Simulation summary

| Crystal | Case | Method | Remark | Core-level Hf 4f7/2 binding-energy shift (relative to the substrate's own line) [eV] |
|---|---|---|---|---|
| amorphous HfO2 with a surface fluorine density of 6.7 nm⁻² | surface Hf atom (bonded to 5 F and O, and to N of the adsorbate; 1.7 Å below the adsorbate-free surface's top heavy atom) beside intact adsorbed N2H4, surface coverage 0.84 nm⁻² | PBEsol ΔSCF on r2SCAN+rVV10 geometries | its lab check passed, but had no case like this; one small patch, and a learned potential made the glass; the surface is metastable, as it has a lower form; a bond of the surface opens; less sure for a transition metal in a compound | 1.24 |